First-principles data

Q: What does HSE06@PBE give for the point defect v_S^0 (site 1 of 3) in a sheet of ordered GaSe0.625S0.375 (32-atom cell)?
A: The computed widest gap in the density of states around EF is 1.156 eV and the computed occupied-unoccupied gap is 1.156 eV.

Q: What does PBE+D3(BJ) give for the point defect v_Se^0 (next to 6 Sb) in monoclinic BiSb3Se3Te3 [Cm, No. 8] (30-atom cell)?
A: The computed widest gap in the density of states around EF is 0.253 eV and the computed occupied-unoccupied gap is 0.253 eV.

Task: estimate the HSE03 result for the point defect Ge_i^0 in triclinic ScInSiGeO7 [P1, No. 1] (33-atom cell).
Answer: computed widest gap in the density of states around EF 2.979 eV and computed occupied-unoccupied gap 2.979 eV

Q: What does PBE+D3 give for β-trisilicon tetranitride [P63/m, No. 176]?
A: The computed widest gap in the density of states around EF is 4.239 eV and the computed occupied-unoccupied gap is 4.239 eV.
Measurements on Si3N4 (amorphous) find a band gap of 5.0 eV (approximate value).